| crystal | space group | functional | remark | bulk elastic modulus [GPa] |
|---|---|---|---|---|
| MnPt2Ga | P4/mmm | PBEsol | not the ground state | 207 |
| NaMgBi | F-43m | PBEsol | - | 30 |
| BeNaAs | No. 187 | PBEsol | - | 46 |
| NaAlPb2O6 | R3 | MACE-MPA-0 (machine-learned potential) | - | 100 |
| AuPt2Ru | No. 123 | PET-OMAD-S (machine-learned potential) | - | 238 |
| Zn6ZrHfY4 | No. 12 | MACE-MPA-0 (machine-learned potential) | - | 66 |
| Zr3SeS2 | No. 155 | GFN1-xTB (tight binding) | - | 60 |
| In2GaB2As5 | No. 8 | MACE-MPA-0 (machine-learned potential) | - | 66 |
| B5N4As | No. 82 | PBEsol | - | 293 |
| WVC | No. 157 | PET-OMAD-S (machine-learned potential) | - | 279 |
| Zn7HgSe8 | No. 156 | Stillinger-Weber (force field) | - | 62 |
| MoTa8W3 | No. 71 | PET-OMAD-S (machine-learned potential) | - | 208 |
| Pb4GeTe5 | No. 139 | GFN1-xTB (tight binding) | - | 94 |
| Ti2NbTa3C6 | No. 156 | PBEsol | - | 311 |
| AgRuMo2 | No. 99 | PET-OMAD-S (machine-learned potential) | - | 201 |
| MgCsAs | No. 129 | PET-OMAD-S (machine-learned potential) | - | 22 |
| GaZnScMg | No. 47 | HSE06 | - | 69 |
| Al4Ag4S5O3 | No. 1 | PBEsol | - | 62 |
| AuSrBaAs | No. 216 | PBEsol | - | 45 |
| AgIn2SbTe2 | I-4m2 | PBEsol | - | 44 |
| Al4SbAs3 | No. 215 | PBEsol | - | 66 |
| SnCu4Sb | No. 166 | PBEsol | - | 103 |
| KCs2Cl3 | No. 164 | PET-MAD-S 1.6 (machine-learned potential) | - | 15 |
| Pb8SSe6Te | No. 65 | PET-OMAD-S (machine-learned potential) | - | 47 |
| CuRhMg4 | No. 97 | HSE06 | - | 63 |
| AlInSc2N4 | No. 166 | PET-MAD-S 1.6 (machine-learned potential) | - | 212 |
| AlTiSr2O6 | No. 225 | MACE-MPA-0 (machine-learned potential) | - | 152 |
| CdRb2Cl2Br2 | No. 139 | WC | - | 18 |
| Zn3HgTe2S2 | No. 8 | PET-OMAD-S (machine-learned potential) | - | 56 |
| TiRh2Zn | Pmmm | PBEsol | - | 210 |
| Al3Ga2S8 | No. 12 | MACE-MPA-0 (machine-learned potential) | - | 74 |
| calcium silicon nitride (CaSiN2) | No. 122 | PET-OMAD-S (machine-learned potential) | - | 138 |